| Formula | Space group | Method | Result |
|---|---|---|---|
| WRh₂Ir | Cmcm, orthorhombic | r2SCAN meta-GGA | states at the Fermi level 0.68 per eV per atom |
| Sn₂TaNbS₄ | P6̄m2, hexagonal | r2SCAN meta-GGA | volume 21.1 Å³/atom |
| Ba₂ScO₃F | I4mm, tetragonal | r²SCAN shifted to the HSE06 gap | onset of direct absorption at 1 per μm 5.79 eV; calculated onset above band gap 0.75 eV; onset of direct absorption at 10 per μm 6.11 eV; direct absorption at 589 nm 0.00 per μm; efficiency of an ideal solar cell 0.5 μm thick by direct absorption 0.0 % |
| BAsSe4 | I-4 | r²SCAN+rVV10 | hole mass (in the ab plane) 0.71 m_e; hole mass (along c) 0.30 m_e |
| SrBiSe3 | P212121 | r²SCAN+rVV10 | mean Bader basin volume (Sr) 19.1 Å³; mean Bader basin volume (Bi) 24.7 Å³; mean Bader basin volume (Se) 32.1 Å³ |
| V(PO4)F | C2/c | r²SCAN+U | net moment 0.14 μB/atom |
| CaPtAl | Pnma, orthorhombic | r2SCAN meta-GGA | shear modulus 33.5 GPa; Young's modulus 89.3 GPa; Poisson ratio 0.33; density 7.29 g/cm³; hydrostatic bulk modulus 90.1 GPa; universal anisotropy index 0.55 |
| V₆Ge₂P | P6̄2m, hexagonal | r2SCAN meta-GGA | absorption of a small sphere in water (400 to 700 nm) 12 μm²/μm³; absorption of a small sphere in water (700 to 1350 nm) 3.1 μm²/μm³ |